Calculated properties

According to HSE06 on r²SCAN geometries, an O atom (bonded to 3 In; 3.98 Å from the defect) at an O vacancy holding one H (charge +1; as H on metal; the missing O was bonded to 3 In; nearest metals In at 2.1 Å, In at 2.2 Å, In at 2.4 Å, In at 3.1 Å and In at 3.2 Å) in amorphous In-Ga-Zn-O (In:Ga:Zn = 4:2:3) (remark: such values missed their lab check; a learned potential made the glass) has an electric quadrupole coupling constant C_Q of the O-17 nucleus of 4.85 MHz.

According to HSE06 on r²SCAN geometries, an O atom (bonded to 3 In and 1 Ga at 1.88 to 2.42 Å) in amorphous In-Ga-Zn-O (In:Ga:Zn = 3:1:1) (defect-free quenched configuration #1) (remark: such values missed their lab check; a learned potential made the glass) has an electric quadrupole coupling constant C_Q of the O-17 nucleus of 3.22 MHz.

According to r2SCAN, AlN constrained to the flat-layered hexagonal structure with Sc (25% of total cations) segregated to every second cation layer along [0001] (variable-cell relaxation to zero stress, Al36Sc12N48 supercell) has a lattice parameter a of 3.404 Å and a unit-cell edge c of 4.256 Å.

At the ωB97M-V without VV10//ωB97X-D3(BJ) level, gaseous MgCl(NMe2) (name: chloro(dimethylamido)magnesium) shows an electric dipole moment of 1.86 D.

According to ωB97M-V//PBE0-D3(BJ), the gas-phase reaction ZnCl(NiPr2) → ZnCl(NHiPr) + propene (remark: not checked against measurements) has a reaction enthalpy at 298 K of 75.8 kJ mol⁻¹, a ΔG_rxn at 298 K and 1 bar of 21 kJ mol⁻¹, a ΔG_rxn at 500 K and 1 bar of -17 kJ mol⁻¹ and a ΔG_rxn at 700 K and 1 bar of -56 kJ mol⁻¹.

At the r²SCAN+rVV10 level, polar orthorhombic HfO2 whose cation sites are 6.25% Al and 3.12% Ce, with 1.56% of the O sites vacant to compensate (zero stress, single Hf29Al2CeO63 SQS, homogeneous polarization switching via the tetragonal phase) (remark: this method missed its lab check; the tetragonal structure is distorted; real films switch at far lower fields) shows a forward intrinsic coercive field (maximum-slope estimate from the switching path) of 13.7 MV/cm and a theoretical intrinsic coercivity from the steepest slope of the polarization-reversal path, backward of 10.9 MV/cm.

At the r²SCAN+rVV10 on rev-vdW-DF2 geometries level, an ordered monolayer of the thiol C12H10S (R-SH → RS* + ½ H2, R = biphenyl-4-yl) on bare Ru(0001) (remark: this kind of calculation missed its lab check) shows a surface density that minimises the energy per adsorbed molecule (3.17, 3.97 and 4.54 compared) of 3.97 molecules/nm².

According to transition-state theory on HSE06-D3(BJ)//r²SCAN+rVV10, bis(2,4-dimethylpentadienyl)ruthenium adsorbed on a full inhibitor layer of bis(dimethylamino)dimethylsilane (bound by SiMe2(NMe2)2 + H* → SiC4H12N* + C2H7N; 2.1 per nm²) on amorphous SiO2 with 4.1 OH per nm² (1.45 nm² cell) (remark: not checked against measurements; one patch of a glass that a learned potential made; the slab has a lower form; with estimated vibrations) has an Arrhenius activation energy for molecular desorption (250 °C) of 0.81 eV, a log10 of the rate constant for non-dissociative desorption in s⁻¹ at 150 °C of 9.3, a log10 of the rate constant for non-dissociative desorption in s⁻¹ at 250 °C of 11.1 and a log10 of the rate constant for non-dissociative desorption in s⁻¹ at 350 °C of 12.4.

According to HSE06-D3(BJ)//r²SCAN+rVV10, the reaction AsH3 → AsH2* + H* (opening one of the surface's Si-Si bonds) on 2×1-reconstructed Si(100) with both atoms of each dimer terminated by one H apiece (A = 1.18 nm² per cell) (remark: not checked against measurements) has a reaction energy from the separated reactants to the adsorbed products of -0.57 eV.

At the PBEsol level, HfO2:Sc (Pca2₁, 12.5% cation-site substitution, 3.12% of O sites vacant for charge balance) ((111) film with εxx = εyy = +2% in the film plane, one quasirandom Hf28Sc4O62 supercell, monodomain, index 1 for the long axis, index 3 for the polarization direction relative to fluorite) (remark: not checked against measurements) shows a piezoelectric coefficient e33 of -0.46 C/m², a piezoelectric coefficient e31 of -1.28 C/m², a piezoelectric coefficient e32 of -0.98 C/m², a piezoelectric coefficient e15 of -0.09 C/m² and a piezoelectric coefficient e24 of 0.79 C/m².

According to PBE0-D3(BJ), the gas-phase reaction Si2Cl6 + HF → SiFCl3 + SiHCl3 (remark: not checked against measurements; the barrier from the reactants' complex may be much higher) has a ΔH‡ (298 K), one step, relative to separated reactants of 167.2 kJ mol⁻¹ and an entropy of activation at 298 K and 1 bar (elementary step, from separated reactants) of -136 J/(mol K).

At the PBE0-D3(BJ)//ωB97X-D3(BJ) level, the gas-phase dissociative electron attachment e⁻ + Fe(CO)4 → Fe(CO)3⁻ + CO (remark: not checked against measurements; a ground state's spin is unsure) shows a thermochemical onset at 0 K of -0.14 eV.